Simulation summary

Sn₈Ni₉Hf₈ in P4̄m2, No. 115 | DFT-r2SCAN | density 10.64 g/cm³ | energy above competing phases 19 meV/atom | cohesive energy 5.39 eV/atom | states at Fermi level 0.15 per eV per atom
MgLa₂Te₄ in Fd3̄m, No. 227 | DFT-r2SCAN | net magnetic moment 0.00 μB per atom
yellow TlI, iodine-site tellurium | r2SCAN+rVV10, against HSE06's band edges | dopant acceptor level above the valence-band top 0.77 eV | defect's deepest level, from the nearer band edge 0.77 eV
TiZrTe₆ in Pm, No. 6 | r2SCAN+rVV10 | volume 28.4 Å³ per atom
Na-doped SnSe (10^19 cm⁻³) grown at 700 °C with an anion share of 1 | r2SCAN | log10 of the holes per cm³ 20.40 | acceptor level 0.00104 eV | log10 of the compensating charge per cm³ 15.63 | supersaturation -0.428 eV
CdLa₂BaO₅ in I4/mcm, No. 140 | DFT-r2SCAN | density 6.83 g/cm³ | energy above competing phases 52 meV/atom | cohesive energy 5.70 eV/atom
CuNiO3 in R-3 | DFT-r2SCAN | density 6.19 g/cm³ | energy above competing phases 23 meV/atom | cohesive energy 4.25 eV/atom | states at Fermi level 0.35 per eV per atom
Sn₂Sc₂La₂C in I4/mmm, No. 139 | DFT-PBEsol | volume 24.6 Å³ per atom